{"formula": "Zn2HgCd3S6", "sg": "P3m1", "xc": "DFT-PBEsol", "remark": "doubtful", "average ε∞": 6.969, "average lattice thermal conductivity at 300 K [W/mK]": 3.128, "in-plane (⊥ c) lattice thermal conductivity at 300 K [W/mK]": 3.784, "lattice thermal conductivity parallel to c (300 K) [W/mK]": 1.815, "directionally averaged lattice thermal conductivity at 300 K without isotope scattering [W/mK]": 3.210, "zero-frequency electronic refractive index (directional average)": 2.640}
{"formula": "InLiNa2Br2Cl4", "sg": "P1", "xc": "r2SCAN+D3(BJ)-ATM", "average ε∞": 2.728, "zero-frequency electronic refractive index (directional average)": 1.651}
{"formula": "Sr2SnSiO6", "sg": "P21", "xc": "DFT-PBEsol", "average ε∞": 3.335, "zero-frequency electronic refractive index (directional average)": 1.826}
{"formula": "ZnMgSSe", "sg": "R3m", "case": "(10-10)-plane biaxial strain: +3%", "xc": "r2SCAN+D3(BJ)", "average ε∞": 4.939, "zero-frequency electronic refractive index (directional average)": 2.222}
{"formula": "titanium dioxide", "sg": "Pna21", "case": "[010] axis strained uniaxially by -2%", "xc": "DFT-PBEsol", "average ε∞": 3.208, "zero-frequency electronic refractive index (directional average)": 1.791, "experimental value": "unstrained TiO2 (phase not stated): refractive index 2.71 (average index); unstrained TiO2 (rutile, P42/mnm): electronic permittivity 7 (single crystal, direction not clearly stated)"}
{"formula": "Cd2SiS4", "sg": "I-42m", "case": "+3% uniaxial strain along [100], other dimensions held", "xc": "r2SCAN+D4", "average ε∞": 4.805, "zero-frequency electronic refractive index (directional average)": 2.192}
{"formula": "ordered ZnS0.2Se0.8", "sg": "R3m", "case": "(11-20)-plane biaxial strain: +2.4%, cell clamped out of plane", "xc": "DFT-PBEsol", "remark": "doubtful", "average ε∞": 7.301, "zero-frequency electronic refractive index (directional average)": 2.702}
{"formula": "scheelite-type YVO4", "sg": "I41/a", "xc": "DFT (LDA)", "average ε∞": 5.130, "zero-frequency electronic refractive index (directional average)": 2.265, "birefringence Δn (ne − no)": -0.097, "experimental value": "YVO4 (tetragonal, I41/amd): size of the birefringence 0.23 (single crystal, at 589 nm); YVO4 (zircon type, I41/amd): refractive index 1.98 (at 589 nm, synthetic)"}
{"formula": "BiLiNa3Cs2As", "sg": "Pm", "xc": "r2SCAN+D3(BJ)", "remark": "doubtful", "average ε∞": 6.698, "zero-frequency electronic refractive index (directional average)": 2.588}
{"formula": "LuYO4", "sg": "C2/m", "xc": "r2SCAN+D3(BJ)-ATM", "average ε∞": 3.923, "zero-frequency electronic refractive index (directional average)": 1.981}
{"formula": "Cd2YSbO6", "sg": "R3", "xc": "GAM", "average ε∞": 4.286, "zero-frequency electronic refractive index (directional average)": 2.070, "birefringence Δn (ne − no)": -0.054}
{"formula": "α-quartz silica", "xc": "DFT (LDA)", "average ε∞": 2.490, "zero-frequency electronic refractive index (directional average)": 1.578, "birefringence Δn (ne − no)": 0.010, "experimental value": "electronic permittivity 2.4 (α-quartz), refractive index 1.5442 (quartz, at 589 nm, 293 K), size of the birefringence 0.00903 (quartz, single crystal, at 656 nm)"}
{"formula": "Bi3SbNb4O16", "sg": "P1", "xc": "DFT (r2SCAN)", "average ε∞": 5.578, "zero-frequency electronic refractive index (directional average)": 2.362}
{"formula": "HgAgCuI4", "sg": "I-4", "xc": "DFT-PBEsol", "remark": "doubtful", "average ε∞": 6.836, "zero-frequency electronic refractive index (directional average)": 2.615}
{"formula": "Au4Rb4Se3S", "sg": "Imm2", "xc": "DFT-PBEsol", "average ε∞": 4.827, "zero-frequency electronic refractive index (directional average)": 2.197}
{"formula": "Pb3SnCl8", "sg": "Cm", "xc": "DFT (r2SCAN)", "average ε∞": 4.063, "zero-frequency electronic refractive index (directional average)": 2.016}
{"formula": "Li3Ti3Ir3Sn2Si", "sg": "Imm2", "xc": "DFT (r2SCAN)", "average ε∞": 17.55, "zero-frequency electronic refractive index (directional average)": 4.189}
{"formula": "InMgAgS3", "sg": "Cm", "xc": "DFT-PBEsol", "remark": "doubtful", "average ε∞": 6.469, "zero-frequency electronic refractive index (directional average)": 2.543}
{"formula": "Bi2MgS6", "sg": "C2/m", "xc": "DFT (r2SCAN)", "remark": "doubtful", "average ε∞": 8.154, "zero-frequency electronic refractive index (directional average)": 2.856}
{"formula": "Bi2Sr3O8", "sg": "R-3m", "case": "using the Sr3V2O8 cell parameters", "xc": "DFT-PBEsol", "remark": "doubtful", "average ε∞": 5.089, "zero-frequency electronic refractive index (directional average)": 2.256}
{"formula": "Zr3GeO8", "sg": "I-42m", "case": "(110)-plane biaxial strain: +2%", "xc": "r2SCAN+D3(BJ)-ATM", "average ε∞": 4.783, "zero-frequency electronic refractive index (directional average)": 2.187}
{"formula": "WKCsO2F4", "sg": "Cm", "xc": "DFT-PBEsol", "average ε∞": 2.552, "zero-frequency electronic refractive index (directional average)": 1.597}
{"formula": "ordered ZnSe0.5Te0.5", "sg": "Pmn21", "xc": "DFT-PBEsol", "remark": "doubtful", "average ε∞": 8.411, "average lattice thermal conductivity at 300 K [W/mK]": 10.26, "directionally averaged lattice thermal conductivity at 300 K without isotope scattering [W/mK]": 10.62, "zero-frequency electronic refractive index (directional average)": 2.900}
{"formula": "Sr2SF2", "sg": "I4/mmm", "xc": "DFT-PBEsol", "average ε∞": 3.745, "zero-frequency electronic refractive index (directional average)": 1.935, "birefringence Δn (ne − no)": -0.138}